First-principles data

When the (010) surface of VNbO4 (Pbcn) (11.5 Å film) is calculated with HSE06, the electron affinity is 4.08 eV. We ran r2SCAN+D3(BJ) on the (010) surface of CuGeO3 (P21/c) (6.8 Å film) and found that its electron affinity is 5.93 eV. We ran LDA on a two-dimensional structure of Hf$_{3}$TiS$_{2}$Se$_{6}$ (C2/m, #12) (layer count 1) and found that its electron affinity is 5.49 eV. We ran TASK on the (100) facet of Mg$_{2}$C$_{3}$ (dimagnesium tricarbide) (Pnnm, #58) (7.9 Å thick film) and found that its electron affinity is 2.63 eV.